Formula  Space group  Case  expt.  Functional  Remark  Result
MgAu(110) (Pm-3m) on top of sodium tetrafluoroaluminate (010) (Cmcm)  -  -  -  r2SCAN+rVV10  -  d$_{min}$ (film–substrate) 2.35 Å; interface dipole 1.79 eV
orthorhombic Zr$_3$GaN(130) surface  Cmcm  -  -  r²SCAN  -  workfunction 3.77 eV
monoclinic La$_4$Al$_6$O$_{15}$  C2/c  -  -  r²SCAN  -  G 33 GPa; Young's modulus 87 GPa
GaS on SiH  -  -  -  r2SCAN+rVV10 with HSE06 band edges  -  conduction-band offset (GaS minus SiH) -0.872 eV
P63/mmc Mg(10-11) on P63mc Ru7B3(10-10)  -  -  -  r2SCAN+rVV10  -  ideal work of separation (W$_{sep}$) 3.49 J m⁻²; d$_{min}$ (film–substrate) 2.48 Å; contact potential difference Φ(Mg) − Φ(Ru$_7$B$_3$) -0.980 eV
platinum(100) (Fm-3m) on top of NbGa$_3$(001) (I4/mmm), fit 3  -  -  -  r2SCAN+rVV10  -  ideal work of separation (W$_{sep}$) 5.27 J m⁻²; d$_{min}$ (film–substrate) 2.64 Å; contact potential difference Φ(Pt) − Φ(NbGa$_3$) 1.47 eV
hawleyite (cadmium(II) sulfide)  -  -  band gap 2.4 eV (sphalerite)  HSE  -  calculated electronic band gap 2.14 eV
zinc metavanadate (001) (C2/m) on top of thorium diselenide (100) (Pnma)  -  -  -  r2SCAN+rVV10  -  ideal work of separation (W$_{sep}$) 1.01 J m⁻²; d$_{min}$ (film–substrate) 2.20 Å; interface dipole 0.511 eV
MgS0.4375Te0.5625/AlP0.0625Sb0.9375 on InAs(110)  -  -  -  HSE06 + SOC  -  valence-band offset (MgS$_{0.4375}$Te$_{0.5625}$ minus AlP$_{0.0625}$Sb$_{0.9375}$) -1.50 eV; calculated band gap of MgS$_{0.4375}$Te$_{0.5625}$ 2.82 eV; calculated band gap of AlP$_{0.0625}$Sb$_{0.9375}$ 1.42 eV
CaCd2  Imma  (011) surface  -  r²SCAN  -  workfunction 3.15 eV
sodium sulfide (111) (Fm-3m) on top of tin dioxide (100) (P4$_2$/mnm), fit 2  -  -  -  r2SCAN+rVV10  -  ideal work of separation (W$_{sep}$) 0.417 J m⁻²; d$_{min}$ (film–substrate) 2.33 Å; interface dipole -1.85 eV
SrBiO$_3$(10-1) (P2$_1$/c) on indium arsenide (110) (F-43m)  -  -  -  r2SCAN+rVV10 with HSE06 band edges  -  valence-band offset (SrBiO$_3$ minus InAs) -0.524 eV; conduction-band offset (SrBiO$_3$ minus InAs) 0.276 eV
Fd-3m LuIr2(111) on P63/mmc CaIn2P2(0001)  -  -  -  r2SCAN+rVV10 with HSE06 band edges  this method failed a lab check: a barrier's change between two metals on one substrate  barrier height Φ$_{Bn}$ 1.15 eV; barrier height Φ$_{Bp}$ -0.00491 eV
trigonal Ba$_3$Bi$_2$TeO$_9$  P-3c1  -  -  r²SCAN  -  net magnetization 0.00 μB per atom
gallium arsenide (110) (F-43m) on selenium(10-10) (P3$_1$21)  -  -  -  r2SCAN+rVV10 with HSE06 band edges  -  valence-band offset (GaAs minus Se) 0.374 eV; conduction-band offset (GaAs minus Se) 0.105 eV
Pm-3m LaPd3(111) on Pnma SrCaGe(100)  -  -  -  r2SCAN+rVV10  this method failed a lab check: work of separation  ideal work of separation (W$_{sep}$) 1.32 J m⁻²